At the LDA level, a (11-20)-oriented surface of trigonal Al2CuNi3Hf2 in P3m1, #156 (d_slab = 4.1 Å) shows a mean density of states in a window of roughly ±0.2 eV centred on EF of 0.812 states/eV per atom.